Task: estimate the r²SCAN+rVV10 result for Re (10-10)/monolayer ZrS2 (remark: the sheet didn't stay whole).
Answer: unrelaxed work of separation W_sep 2.91 J m⁻², interlayer distance 1.60 Å, contact work function 4.83 eV and vacuum level change (sheet-covered minus bare surface) 0.409 eV

Q: What does r2SCAN give for the (017) surface of La3Ga8 (space group Immm)?
A: The E_vac − EF is 3.8 eV.

Q: What does r²SCAN+rVV10 give for a film of tetragonal LaOCl (001) on tetragonal SnO2 (110)?
A: The work of separation W_sep is 0.549 J m⁻², the shortest film–substrate distance is 2.63 Å and the interfacial dipole energy is -0.770 eV.

Task: estimate the r²SCAN+rVV10 with HSE06 band edges result for a cubic Mg3NF3 (100)/tetragonal AgIn5Se8 (001) stack.
Answer: valence band offset Ev(Mg3NF3) − Ev(AgIn5Se8) -0.381 eV and conduction band offset Ec(Mg3NF3) − Ec(AgIn5Se8) 3.92 eV

Q: What does r²SCAN+rVV10 with HSE06 band edges give for an orthorhombic AlTaO4 (010)/hexagonal AgCoO2 (0001) stack?
A: The valence band offset Ev(AlTaO4) − Ev(AgCoO2) is -2.97 eV and the conduction band offset Ec(AlTaO4) − Ec(AgCoO2) is -0.785 eV.

Q: What does r²SCAN+rVV10 with HSE06 band edges give for a cubic BaF2 (111)/tetragonal BaSe3 (100) stack?
A: The valence band offset Ev(BaF2) − Ev(BaSe3) is -4.26 eV and the conduction band offset Ec(BaF2) − Ec(BaSe3) is 2.71 eV.

Task: estimate the r²SCAN+rVV10 with HSE06 band edges result for CsCl-type HoHg (100) on a tetragonal WO3 (001) substrate (remark: this method failed a lab check: a barrier's change between two metals on one substrate; 4f levels left out).
Answer: electron injection barrier -1.03 eV and hole injection barrier 2.70 eV

Q: What does r²SCAN+rVV10 give for Ia-3 Pr2O3(100) on I4/mmm Ba2SnO4(001)?
A: The work of separation W_sep is 1.24 J m⁻², the shortest film–substrate distance is 2.22 Å and the interfacial dipole energy is -1.55 eV.

Q: What does r²SCAN+rVV10 with HSE06 band edges give for a rhombohedral GeSb2Te4 (0001)/rhombohedral CdCN2 (01-12) stack?
A: The valence band offset Ev(GeSb2Te4) − Ev(CdCN2) is 0.959 eV and the conduction band offset Ec(GeSb2Te4) − Ec(CdCN2) is -2.41 eV.

Task: estimate the r²SCAN+rVV10 with HSE06 band edges result for a cubic BeSe (110)/cubic ZnS (110) stack.
Answer: valence band offset Ev(BeSe) − Ev(ZnS) 0.405 eV and conduction band offset Ec(BeSe) − Ec(ZnS) 0.337 eV

Task: estimate the r²SCAN+rVV10 result for P63/mmc MoTe2(0001) on F-43m ZnTe(110).
Answer: work of separation W_sep 0.217 J m⁻², shortest film–substrate distance 3.84 Å and interfacial dipole energy 0.0219 eV

Q: What does r²SCAN+rVV10 with HSE06 band edges give for cubic YSe (100) on a hexagonal BeO (11-20) substrate (remark: this method failed a lab check: a barrier's change between two metals on one substrate)?
A: The electron injection barrier is 3.49 eV and the hole injection barrier is 6.11 eV.

Task: estimate the HSE06 with spin–orbit coupling result for Zn0.4375Cd0.5625Se/Zn0.125Cd0.25Mg0.625S0.625Se0.375 on InP(001).
Answer: conduction band offset Ec(Zn0.125Cd0.25Mg0.625S0.625Se0.375) − Ec(Zn0.4375Cd0.5625Se) 0.641 eV, valence band offset Ev(Zn0.4375Cd0.5625Se) − Ev(Zn0.125Cd0.25Mg0.625S0.625Se0.375) 0.697 eV, theoretical band gap Eg of Zn0.4375Cd0.5625Se 1.68 eV and theoretical band gap Eg of Zn0.125Cd0.25Mg0.625S0.625Se0.375 3.02 eV

Q: What does r²SCAN+rVV10 with HSE06 band edges give for an orthorhombic RbO (001)/cuprite Cu2O (110) stack?
A: The valence band offset Ev(RbO) − Ev(Cu2O) is 0.411 eV and the conduction band offset Ec(RbO) − Ec(Cu2O) is 1.96 eV.

Q: What does r²SCAN+rVV10 give for a film of fcc Pt (110) on double perovskite Ca3WO6 (010)?
A: The shortest film–substrate distance is 2.00 Å and the interfacial dipole energy is 1.03 eV.

Q: What does r²SCAN+rVV10 give for a film of monoclinic NbSe3 (001) on orthorhombic Al2TiO5 (010)?
A: The shortest film–substrate distance is 2.33 Å and the interfacial dipole energy is -0.267 eV.

Task: estimate the r²SCAN+rVV10 result for a film of hexagonal Sc5Si3 (0001) on trigonal La2O3 (0001) (remark: this method failed a lab check: work of separation).
Answer: work of separation W_sep 1.50 J m⁻²

Q: What does a dielectric-dependent hybrid with spin–orbit coupling give for the Sr0.5Pb0.5Zr0.25Ti0.75O3–KNbO3 heterointerface grown on Sr0.5Pb0.5Zr0.25Ti0.75O3(001)?
A: The valence band offset Ev(Sr0.5Pb0.5Zr0.25Ti0.75O3) − Ev(KNbO3) is 0.767 eV, the theoretical band gap Eg of Sr0.5Pb0.5Zr0.25Ti0.75O3 is 2.71 eV and the theoretical band gap Eg of KNbO3 is 2.92 eV.

Task: estimate the r²SCAN+rVV10 result for monolayer Bi2Te3 on AuAl2(111).
Answer: unrelaxed work of separation W_sep 0.765 J m⁻², interlayer distance 2.75 Å, contact work function 4.39 eV and vacuum level change (sheet-covered minus bare surface) -0.231 eV

Q: What does r²SCAN+rVV10 with HSE06 band edges give for I-42d AgAlSe2(110) on R-3m RbTbSe2(10-11) (remark: 4f levels left out)?
A: The valence band offset Ev(AgAlSe2) − Ev(RbTbSe2) is 0.107 eV and the conduction band offset Ec(AgAlSe2) − Ec(RbTbSe2) is -0.119 eV.

Q: What does r²SCAN+rVV10 give for a film of antifluorite Na2O (111) on monoclinic BiVO4 (110)?
A: The work of separation W_sep is 1.13 J m⁻², the shortest film–substrate distance is 2.07 Å and the interfacial dipole energy is -1.59 eV.

Q: What does r²SCAN+rVV10 give for Pm-3m TmIn3(100) on P4/mmm NbRu(101)?
A: The work of separation W_sep is 3.09 J m⁻², the shortest film–substrate distance is 2.76 Å and the work function of TmIn3 minus that of NbRu is -0.893 eV.

Q: What does r²SCAN+rVV10 with HSE06 band edges give for a cubic BaTe (100)/cubic AlAs (100) stack?
A: The valence band offset Ev(BaTe) − Ev(AlAs) is -0.727 eV and the conduction band offset Ec(BaTe) − Ec(AlAs) is -0.664 eV.

Q: What does r²SCAN+rVV10 give for a film of tetragonal NbP (101) on monoclinic As2Se3 (010)?
A: The shortest film–substrate distance is 2.36 Å and the interfacial dipole energy is -0.279 eV.